Simulation summary

With optB88-vdW on rev-vdW-DF2 geometries, we obtain for an ordered monolayer of the carboxylic acid C7H5F9O2 (R-COOH → RCOO* + ½ H2, R = 1H,1H,2H,2H-perfluorohexyl) on clean W(110) single-crystal surface (packing density 2.36 molecules/nm², 1 per supercell) (remark: this kind of calculation missed its lab check; such changes were mostly too negative; noisy by about 0.05 eV; a carboxylate has bent over, and binds through its carbon too) a work function change upon coating of 0.30 eV. With optB88-vdW on rev-vdW-DF2 geometries, we obtain for an ordered monolayer of the amine C4H11N (R-NH2 → RNH2*, R = butyl) on bare hexagonal La$_{2}$O$_{3}$(0001) (packing density 4.99 molecules/nm², 2 per supercell) (remark: this kind of calculation missed its lab check; such changes were mostly too negative) a work function shift relative to the uncoated surface, from the vacuum potential step in the absence of band bending of -1.48 eV. Calculations on an ordered monolayer of the alkyne C14H26 (R-C≡CH → RCC* + ½ H2, R = dodecyl) on clean Ta(110) single-crystal surface (packing density 4.35 molecules/nm², 1 per supercell) with optB88-vdW on rev-vdW-DF2 geometries (remark: this kind of calculation missed its lab check; such changes were mostly too negative; noisy by about 0.05 eV) yield a work function change upon coating of -0.89 eV. With r2SCAN+rVV10 on rev-vdW-DF2 geometries, we obtain for an ordered monolayer of the phosphonic acid C18H39O3P (R-PO(OH)2 → RPO3H* + ½ H2, R = octadecyl) on clean Cu(110) single-crystal surface (packing density 3.72 molecules/nm², 1 per supercell) (remark: this kind of calculation missed its lab check; such changes were mostly too negative; a thicker slab binds a little more weakly) a work function change upon coating of -0.65 eV. Calculations on an ordered monolayer of the amine C6H7N (R-NH2 → RNH2*, R = phenyl) on bare RuO2(110) (3.4 molecules per nm², 2 per cell) with r2SCAN+rVV10 on rev-vdW-DF2 geometries (remark: this kind of calculation missed its lab check; r2SCAN+rVV10's magnetism here may be an artefact; such changes were mostly too negative; without spin, though the layer may be magnetic) yield a work function change upon coating of -1.71 eV. With r2SCAN+rVV10 on rev-vdW-DF2 geometries, we obtain for an ordered monolayer of the phosphonic acid C11H26NO3P (R-PO(OH)2 → RPO3H* + H*, R = 11-aminoundecyl, H* on a surface anion) on bare SnO$_{2}$(110) in the rutile structure (packing density 4.66 molecules/nm², 2 per supercell) (remark: this kind of calculation missed its lab check; sensitive to the slab's thickness; such changes were mostly too negative; not every molecule is bonded to the surface; a proton has passed between the heads, so the equation gives their average form) a work function shift relative to the uncoated surface, from the vacuum potential step in the absence of band bending of -1.75 eV. Calculations on an ordered monolayer of the silanetriol C18H40O3Si (O-H* + R-Si(OH)3 → O-Si(OH)2R* + H2O, R = octadecyl) on hydroxylated m-HfO$_{2}$($\bar{1}$11), 2.3 terminal OH nm⁻² and 2.3 bridging OH nm⁻² (packing density 4.58 molecules/nm², 2 per supercell) with rev-vdW-DF2 (remark: this kind of calculation missed its lab check; such changes were mostly too negative; the silanes aren't cross-linked) yield a work function shift relative to the uncoated surface, from the vacuum potential step in the absence of band bending of -0.07 eV. With rev-vdW-DF2, we obtain for an ordered monolayer of the alkene C9H10 (Si-H* + R-CH=CH2 → Si-CH2CH2R*, R = benzyl) on Si(111) with a full monolayer of atomic H in atop positions (packing density 3.13 molecules/nm², 2 per supercell) (remark: this kind of calculation missed its lab check; such changes were mostly too negative) a work function shift relative to the uncoated surface, from the vacuum potential step in the absence of band bending of -0.45 eV.